Within DFT-HSE06, phosphorus atom replacing sulfur in a free-standing 1T-PtS2 monolayer (remark: a hybrid suits the metal reservoir poorly; a lower bound, as the guest's own compounds aren't counted; not checked against measurements) is found to have an E_f (q = 0), Pt-rich, μ_P from black P of 0.41 eV and an E_f (q = 0), S-rich, μ_P from black P of 1.12 eV.
A Ga atom (neighbours O at 1.84, 1.87, 1.92, 2.07 and 2.09 Å; nearest metal Ga at 3.08 Å; 2.52 Å from the defect) at interstitial H (charge +1; as a hydroxyl; nearest metals Ga at 2.4 Å, Ga at 2.5 Å, Ga at 2.5 Å, Ga at 2.6 Å and Zn at 2.8 Å) in amorphous InGaZnO4 of low density (5.24 g/cm³) was studied in DFT-r2SCAN (remark: such values missed their lab check; a learned potential made the glass), where its quadrupole interaction constant C_Q of the ⁷¹Ga nucleus equals -19.1 MHz and its electric-field-gradient (EFG) asymmetry η equals 0.84.
The reaction Hf(MeCp)2Me(OMe) → Hf(MeCp)2(OMe)* + Me* (Hf(MeCp)2Me(OMe) = methoxo(methyl)bis(methylcyclopentadienyl)hafnium) on clean (111) surface of copper (1.48 nm² cell) was studied in rev-vdW-DF2//r2SCAN+rVV10 (remark: not checked against measurements), where its final-state energy with products adsorbed, relative to reactants at infinite separation equals -0.64 eV.
the (110)_bcc//(111)_fcc W/Ir interphase boundary (listed from the bottom up, matched at 14:15 surface cells, strained by up to 1.4%, each crystal's close-packed rows turned from the last one's by 11°) was studied in LAK + Landauer transport (remark: the same calculation in r2SCAN missed its lab check; an idealized interface), where its AR equals 1.60 fΩ m², its mean electron reflection probability for incidence from the lower W equals 45.8 %, its electron reflection coefficient R (mean), top Ir side incidence equals 78.9 % and its ballistic Landauer conductance per unit area equals 0.3892 ×10¹⁵ S/m².
Within LAK ΔSCF on r2SCAN geometries, an O atom (bonded to 2 Hf at 2.00 to 2.03 Å and 1 Ti at 2.15 Å; 2.9 Å from the defect's centre; 2.1 Å into the monoclinic HfO2(001) from the electrode's outer plane) at interstitial N (0.4 Å outside the electrode's outer plane) in a stack of monoclinic HfO2(001) between Ti3AlC(001) electrodes (remark: atoms' shifts narrowly missed their lab check; one small model of the interface; the stack's own moments are left out) is found to have an O 1s core-level shift relative to the same atom in the defect-free structure of -0.05 eV.
Within PBEsol + Boltzmann transport with a constant relaxation time, P4 Zr7 [C2/m, no. 12] (r2SCAN structure, axes b < c < a) (remark: the same calculation in r2SCAN missed its lab check on Hall coefficients for a constant mean free path; the mean Hall coefficient's sign depends on the scattering that is assumed; so anisotropic that a polycrystal's value can lie far from the mean) is found to have a directionally averaged low-field Hall coefficient R_0 at T = 295 K of 3.00 ×10⁻¹⁰ m³/C.
the gas-phase electron-impact dissociative ionization e + AgCl(C2H4) → AgCl⁺ + C2H4 + 2e was studied in CCSD(T)//ωB97X-D3(BJ) (remark: not checked against measurements), where its thermochemical reaction threshold ΔE(0 K) equals 11.09 eV.
one Kr atom on free-standing graphene with a six-atom hole (one ring) whose 6 rim atoms each carry one H (at the transition state for passing through) was studied in r2SCAN+rVV10, where its substrate deformation energy equals 1.29 eV and its total m_spin equals 0.00 μ_B.
Within ωB97X-D3(BJ), gaseous Zn(NiPr2)⁻ (singlet, anion of: (diisopropylamido)zinc) is found to have a Hirshfeld atomic charge of Zn of -0.32 e and a Hirshfeld charge on the diisopropylamido ligand of -0.68 e.
Within transition-state theory on ωB97M-V//r2SCAN+rVV10, the etch step (*Ge)(*GeH)(*Si)SiH + HCl(g) → (*Ge)(*GeH)(*Si)SiCl + H2(g) (HCl replacing H) on Si0.5Ge0.5(100)-(2×1), with one H on each dimer atom (at a site where one Si atom starts bonded to H at 1.49, Si at 2.36, Ge at 2.40, Ge at 2.45 Å, 1.22 nm² cell) (remark: r2SCAN+rVV10 missed its lab check on barriers; one random arrangement of the alloy) is found to have a log10 r (r in s⁻¹ per free site) from the gas phase at 1 Torr, 25 °C of -16.7, a log10 r (r in s⁻¹ per free site) from the gas phase at 1 Torr, 250 °C of -8.1, a log10 r (r in s⁻¹ per free site) from the gas phase at 1 Torr, 600 °C of -3.3, a log10 of the unimolecular rate constant in s⁻¹ at 25 °C, adsorbed state to transition state of -10.2 and a log10 of the unimolecular rate constant in s⁻¹ at 250 °C, adsorbed state to transition state of -0.6.
Within RPBE//rev-vdW-DF2, the reaction Mo((CH3)3CNH)((CH3)3CN)(NH)* → Mo((CH3)3CN)(NH)* + (CH3)3CNH* on Mo/N-terminated β-Mo2N(001) (remark: this method puts whole depositions too far uphill; the program warned about an electronic state) is found to have a ΔE_r (each adsorbed species calculated separately) of 0.16 eV.
Ti–vacancy pair on the Al sublattice in Al2 Ti1 [Cmmm, no. 65] (with the a axis shorter than b) was studied in DFT-PBEsol (remark: the same calculation in r2SCAN missed its lab check on diffusion in compounds), where its migration barrier along c equals 1.33 eV and its defect formation energy plus migration barrier along the c axis, stoichiometric crystal at 300 °C equals 4.06 eV.
Within DFT-r2SCAN, Ca-doped polar orthorhombic Hf0.5Zr0.5O2 (Pca2₁) with Ca on 3.12% of cation sites and charge-compensating vacancies on 1.56% of O sites ((001) film at -2% biaxial strain, one quasi-random Zr16Hf15CaO63 cell, single domain, axis 1 the long one and 3 along the polarization as counted from fluorite) (remark: not checked against measurements; functionals disagree widely) is found to have an effective d33 of a film clamped by its substrate, along the film normal of -1.40 pm/V.
Within r2SCAN+rVV10, the reaction MoF6 → MoF5* + F* on bare cubic TaN(100), distorted (1.54 nm² cell) (remark: this method missed its lab check on barriers; a lower path may exist; a structure isn't fully relaxed; the ideal slab's distortion is peculiar to this cell) is found to have a ΔE‡ (from the adsorbed state) of 0.06 eV and a transition-state energy relative to the separated reactants of -5.82 eV.
Within r2SCAN-D4//ωB97X-D3(BJ), the gas-phase dissociation Ti(C5Me5)(OMe)2 → Ti(C5Me5)(OMe) + OCH3 (remark: not checked against measurements) is found to have a bond dissociation energy (BDE) at 0 K of 4.45 eV.
Within r2SCAN-D4/SMD//B3LYP-D4, HF-induced splitting of Si(OH)3-OSi(OSiH3)3 (SiO2 model cluster) at its Si–O bond under aqueous conditions (3 further explicit waters, etchant at 1 mol/L, associative path) (remark: this method missed its lab check) is found to have an activation free energy at 25 °C (largest rise from the reactants or any earlier minimum) of 53.3 kJ/mol and a common logarithm of the transition-state theory (TST) rate per bond per second in 1 molar etchant at 25 °C of 3.5.
Al segregated to the coincidence interface between Mo(110) and TiN(001) (one solute atom per 0.84 nm², matched at 12:10 surface cells, rotated by 26.2°, TiN strained by -1.9% and -4.1%) was studied in DFT-r2SCAN (remark: this method missed its lab check; an idealized interface, with no sites tried inside the TiN; the fracture surfaces are metastable), where its solute-induced change in the work of separation per solute atom in the Rice-Wang model, solute on the Mo side after fracture (negative = embrittling) equals -1.00 eV and its change in work of separation per area for cleavage that leaves the solute on molybdenum equals -0.19 J/m².
The ligand transfer F* + BCl3 → Cl* + BFCl2, which hands Cl to a top Si atom (originally bonded to 3 O and 1 F) on crystalline SiO2 in the α-cristobalite form, (101) face, with 4.9 F atoms/nm² (1.63 nm² cell) was studied in rev-vdW-DF2//r2SCAN+rVV10 (remark: r2SCAN+rVV10 missed its lab check on barriers), where its ΔE‡ relative to the adsorbed state equals 1.38 eV, its transition-state energy relative to the separated reactants equals 1.11 eV, its energy barrier of the back reaction from the adsorbed products equals 1.45 eV and its effective barrier including desorption, defined as the largest rise from any state to a later state equals 1.38 eV.
Within DFT-r2SCAN, an In atom (bonded to 5 O; 3.03 Å from the defect) at an O vacancy (charge 0; the missing O was bonded to 4 In; nearest metals In at 1.8 Å, In at 2.2 Å, In at 2.9 Å, In at 3.0 Å and In at 3.1 Å) in In2O3 in the amorphous state (remark: not checked against measurements; a learned potential made the glass; it may ionize in a larger cell; includes a lasting rearrangement of the glass; with the core hole its sign may differ) is found to have an initial-state In 1s binding energy relative to the average for indium in the defect-free film of 0.53 eV and an initial-state In 1s core-level binding energy shift relative to the same atom in the defect-free structure of 0.23 eV.
gaseous Si(SiH3)Cl3 (name: trichloro(silyl)silane) was studied in r2SCAN-D4//ωB97X-D3(BJ) (remark: this method's mean absolute error is over its lab check's limit), where its VIE equals 10.23 eV.
Within rev-vdW-DF2, solid Hf(C5H4SiMe3)(C7H7) (C5H4SiMe3 has SMILES C[Si](C)(C)c1cc[cH-]c1, C7H7 has SMILES C1=CC=C[CH-]C=C1) (molecular crystal, space group P21/c, 4 formula units per primitive cell, hypothetical packing copied from the Zr analogue) (remark: this method missed its lab check on differences between like compounds; melting and decomposition are ignored; this method overstates metal-organics' vapor pressures, on average over tenfold; this functional's sublimation energies depend on the pseudopotentials) is found to have a log₁₀(P_sat/Pa) at 25 °C of -3.1, a log₁₀(P_sat/Pa) at 75 °C of -0.3, a log₁₀(P_sat/Pa) at 125 °C of 1.9, a log₁₀(P_sat/Pa) at 175 °C of 3.5 and a temperature at which the vapour pressure of the solid reaches 1 Torr of 406 K.
Within r2SCAN+rVV10//rev-vdW-DF2, CH2NH adsorbed on the (110) facet of Al3Ta with Al as the terminating layer (remark: the same calculation in rev-vdW-DF2 missed its lab check on binding energies) is found to have a free energy of adsorption with harmonic vibrational contributions at 200 °C and 10 Pa of -0.32 eV, a free energy of adsorption with harmonic vibrational contributions at 300 °C and 10 Pa of -0.04 eV and a free energy of adsorption with harmonic vibrational contributions at 400 °C and 10 Pa of 0.23 eV.
A C interstitial (C_i) in Mg1 O1 (neutral, 2 unpaired electrons, 1e20 defects/cm³) was studied in r2SCAN + T-matrix and Boltzmann transport (remark: this method missed its lab check; leaves out scattering by the defect's spin or reorientation), where its ⟨τ_ph-def⁻¹⟩ at 2 THz (IFC perturbation only) equals 7.0 ns⁻¹, its ⟨τ_ph-def⁻¹⟩ at 3 THz (IFC perturbation only) equals 46 ns⁻¹, its ⟨τ_ph-def⁻¹⟩ at 4 THz (IFC perturbation only) equals 150 ns⁻¹, its ⟨τ_ph-def⁻¹⟩ at 6 THz (IFC perturbation only) equals 180 ns⁻¹, its ⟨τ_ph-def⁻¹⟩ at 8 THz (IFC perturbation only) equals 220 ns⁻¹ and its ⟨τ_ph-def⁻¹⟩ at 12 THz (IFC perturbation only) equals 220 ns⁻¹.
Within HSE06 on r2SCAN geometries, InGaZnO4 (R3m) with Zr on 25% of the Ga sites (3.1×10²¹ cm⁻³) (crystal with Ga and Zn in separate layers, periodic array of neutral dopants, at the undoped r2SCAN lattice, no spin-orbit coupling) (remark: not checked against measurements; the Fermi level is uncertain) is found to have an ε_F − ε_c of 2.018 eV.